DFT-HSE06 gives Sr at the Al position in Al1 N1 (charge +1, spin 1, about Cs symmetry, nucleus: Al with 4 N at 1.87 to 1.90 Å, 4.5 Å from the atom with the most spin, mean of 2 alike) an aluminum-27 nuclear quadrupole coupling eQV_zz/h of -2.18 MHz, an EFG asymmetry parameter η of 0.67, a spin-up minus spin-down electron count in the atom's Voronoi cell of 0.005 electrons, a Ns↑ − Ns↓ in the atom's PAW sphere of 0.001 electrons, a p contribution to the site's PAW-sphere spin magnetisation of 0.004 electrons and a d contribution to the site's PAW-sphere spin magnetisation of 0.001 electrons.

r2SCAN+rVV10 predicts that the etch step (*O)SiF3 + Cl2(g) → *OCl + SiClF3(g) (Cl2 breaking the last Si-O back bond; once the site has reacted with 1 HF) on F-covered α-quartz SiO2(0001) at 9.7 F nm⁻² (1.44 nm² cell) (remark: this method missed its lab check on barriers; a lower path may exist) has a forward activation barrier starting from the adsorbed reactant of 2.77 eV, an energy of the TS referenced to the separated reactants of 2.52 eV, a reverse activation energy from the adsorbed products of 1.27 eV and an overall energy barrier, desorption included (largest energy rise from any state to any later state) of 2.77 eV.

RPBE on rescaled r2SCAN geometries predicts that I at a vacancy trap on the Ru sublattice of Al1 Ru1 [Pm-3m] (I next to 7 Ru and 7 Al, one Al atom moved from its own site to a site of Ru, including the vacancy's formation, I taken from I2 gas, removed Ru referred to the pure element) (remark: not checked against measurements) has a heat of solution without zero-point correction of 4.17 eV and a dissolution energy with r2SCAN zero-point correction of 4.20 eV.

binary-encounter-Bethe (BEB) theory on G0W0 levels//ωB97X-D3(BJ) gives gaseous Sn(OEt) (name: ethoxotin) (remark: not checked against measurements) an electron energy at the ionization cross section maximum of 66 eV.

HSE06 on r2SCAN geometries predicts that an O atom (bonded to 2 In and 2 Zn; 3.14 Å from the defect) at an O vacancy holding one H (charge +1; as H on metal; the missing O was bonded to 2 In and 2 Zn; nearest metals Zn at 1.9 Å, Zn at 2.2 Å, In at 2.4 Å, In at 2.4 Å and Zn at 3.1 Å) in indium zinc oxide (amorphous, 1 In per 3 Zn) (remark: such values missed their lab check; a learned potential made the glass) has a ¹⁷O C_Q of 4.04 MHz.

DFT-HSE06 gives an N dangling bond (backed by two Si) with added F near the interface of Si3N4 on the polar faces of GaN (5.4 Å into the amorphous Si3N4 from interface 1, the Ga face, (0001), of GaN against Si3N4) (remark: one site in one model; the glass itself may hold the carrier; a lower structure may be missing; the passivant doesn't stay bonded at the defect; the defect moves or rebonds away from this site; a nearby site is lower; a lower state of another sort isn't counted; this method missed its lab check) an ε(0/-1) − E_VBM, GaN of 0.57 eV.

HISS gives an O dangling bond (backed by one Ge) with F in place of the O near the interface of GeO2 on Ge(001) (5.0 Å into the amorphous GeO2 from interface 2) (remark: one site in one model; not checked against measurements) a ΔE of passivation with F2 and O2 molecular references at EF = E_midgap(Ge), negative = exothermic of -3.40 eV.

PBE0-D3(BJ)/SMD//B3LYP-D4 predicts that Si–N bond cleavage in the silicon nitride cluster model Si(NHSiH3)2(NH2)-NH2 by HF with HCl in aqueous solution (3 further explicit waters, etchant at 1 mol/L, its parts already together, associative path) (remark: this method missed its lab check; the change with temperature is unreliable; ωB97M-V's Si-N barriers are far below those from measured etch rates) has a log10 of the pseudo-first-order Eyring rate constant per bond in s⁻¹ at 80 °C and 1 mol/L preassociated etchant of 4.5.